First-principles data

According to PBEsol+SOC, Fe2NiPd (Cmmm) has a net moment of 1.60 μB per atom.